DFT results

compound, case, method, remark, result
a-HfO2 with a surface OH coverage of 6.7 per nm², "reaction Hf(NMe2)4 → HfC8H24N4(H)* (in which the surface's O-H bond parts, with what it took from the surface in brackets; Hf(NMe2)4 = tetrakis(dimethylamido)hafnium) at a full inhibitor layer of p-toluidine (bound by toluidine + OH* → C7H8N* + H2O; 4.2 per nm²), less one molecule per cell,, surface cell area 1.19 nm², p = 10 Pa", transition-state theory on optB88-vdW//r2SCAN+rVV10, "not checked against measurements; one patch of a glass that a learned potential made; the product can fall back, so it assumes a further step that takes 1 s; with estimated vibrations", "base-10 logarithm of the per-site net rate in s⁻¹ at 150 °C, assuming no competing reactions -8.7; base-10 logarithm of the per-site net rate in s⁻¹ at 250 °C, assuming no competing reactions -11.0; base-10 logarithm of the per-site net rate in s⁻¹ at 350 °C, assuming no competing reactions -12.6"
bare W(110), "reaction HfI4 → HfI3* + I* at a full inhibitor layer of butanethiol (bound by BuSH → C4H9S* + ½ H2; 6.1 per nm²), less one molecule per cell,, 1.48 nm² cell, gas at 10 Pa", transition-state theory on rev-vdW-DF2//r2SCAN+rVV10, "not checked against measurements; from a constrained structure, not a true saddle; the inhibitors move aside, over an unknown barrier; the product can fall back, so it assumes a further step that takes 1 s; the reference layer relaxed to a lower form; the top may be a constrained point on the way into the layer; with estimated vibrations", "base-10 logarithm of the per-site net rate in s⁻¹ at 150 °C, assuming no competing reactions -22.9; base-10 logarithm of the per-site net rate in s⁻¹ at 250 °C, assuming no competing reactions -19.9; base-10 logarithm of the per-site net rate in s⁻¹ at 350 °C, assuming no competing reactions -18.9"
a-SiO2 with a surface OH coverage of 4.1 per nm², "reaction O-H* + HfCl4 → O-HfCl3* + HCl at a full inhibitor layer of phenylphosphonic acid (bound by PhPO3H2 + OH* → PC6H6O3* + H2O; 3.4 per nm²), less one molecule per cell,, surface cell area 1.45 nm², p = 10 Pa", transition-state theory on optB88-vdW//r2SCAN+rVV10, not checked against measurements; one patch of a glass that a learned potential made; the slab has a lower form; with estimated vibrations, "base-10 logarithm of the per-site net rate in s⁻¹ at 150 °C, assuming no competing reactions -6.2; base-10 logarithm of the per-site net rate in s⁻¹ at 250 °C, assuming no competing reactions -2.5; base-10 logarithm of the per-site net rate in s⁻¹ at 350 °C, assuming no competing reactions 0.0"
pristine TiN(100), "reaction SiH3(NSi2H6) → SiH3* + NSi2H6* at a full inhibitor layer of butanethiol (bound by BuSH → C4H9S* + ½ H2; 5.6 per nm²), surface cell area 1.78 nm², p = 10 Pa", transition-state theory on rev-vdW-DF2//r2SCAN+rVV10, "not checked against measurements; from a constrained structure, not a true saddle; the final products' energy is unknown; the inhibitors move aside, over an unknown barrier; the reference layer relaxed to a lower form; with estimated vibrations", "base-10 logarithm of the per-site net rate in s⁻¹ at 150 °C, assuming no competing reactions -57.9; base-10 logarithm of the per-site net rate in s⁻¹ at 250 °C, assuming no competing reactions -47.5; base-10 logarithm of the per-site net rate in s⁻¹ at 350 °C, assuming no competing reactions -40.4"
bare Cu(111), "reaction HfCl4 → HfCl3* + Cl* at a full inhibitor layer of thiophene (bound by thiophene → C4H3S* + ½ H2; 4.7 per nm²), less one molecule per cell,, 1.48 nm² cell, gas at 10 Pa", transition-state theory on r2SCAN+rVV10, "not checked against measurements; an unconfirmed saddle; the inhibitors move aside, over an unknown barrier; the product can fall back, so it assumes a further step that takes 1 s; with estimated vibrations", "base-10 logarithm of the per-site net rate in s⁻¹ at 150 °C, assuming no competing reactions -7.4; base-10 logarithm of the per-site net rate in s⁻¹ at 250 °C, assuming no competing reactions -8.3; base-10 logarithm of the per-site net rate in s⁻¹ at 350 °C, assuming no competing reactions -8.9"
clean (0001) facet of Ru, "reaction C4H11OSi* + H2 → SiMe3(OMe) + H* at a full inhibitor layer of methoxytrimethylsilane (bound by SiMe3(OMe) → SiC4H11O* + ½ H2; 2.5 per nm²), surface cell area 1.57 nm², p = 10 Pa", transition-state theory on r2SCAN+rVV10, this method missed its lab check on layers' densities and losses; a barrierless path may exist; a higher saddle may lie on the way; some of the layer's molecules broke further as it was packed; the loss may only thin the layer, "base-10 logarithm of the per-site net rate in s⁻¹ at 150 °C, assuming no competing reactions -1.2; base-10 logarithm of the per-site net rate in s⁻¹ at 250 °C, assuming no competing reactions 1.4; base-10 logarithm of the per-site net rate in s⁻¹ at 350 °C, assuming no competing reactions 2.3; base-10 logarithm of the per-site net rate in s⁻¹ at 450 °C, assuming no competing reactions 2.5"
amorphous Al2O3 with 7.2 OH per nm², "reaction C10H23OSi* + H2 → C10H24OSi + H* at a full inhibitor layer of (dimethylamino)dimethyl(octyl)silane (bound by SiMe2(nOct)(NMe2) + H* → SiC10H23* + C2H7N; 2.7 per nm²), 1.11 nm² cell, gas at 10 Pa", transition-state theory on r2SCAN+rVV10, this method missed its lab check on layers' densities and losses; crowded by its periodic images; includes a surface proton's move; one patch of a glass that a learned potential made; the loss may only thin the layer; the slab has a lower form, "base-10 logarithm of the per-site net rate in s⁻¹ at 150 °C, assuming no competing reactions -20.2; base-10 logarithm of the per-site net rate in s⁻¹ at 250 °C, assuming no competing reactions -14.4; base-10 logarithm of the per-site net rate in s⁻¹ at 350 °C, assuming no competing reactions -11.3; base-10 logarithm of the per-site net rate in s⁻¹ at 450 °C, assuming no competing reactions -9.3"